Computed values

Task: estimate the r2SCAN result for the $\mathrm{Hg_{In}}$ defect in B2 Fe1 In1 O6 [R-3] (1 in 7) (remark: not the ground state).
Answer: net spin magnetic moment per cell 34 μB and highest spin magnetic moment among all atomic sites 4.135 μB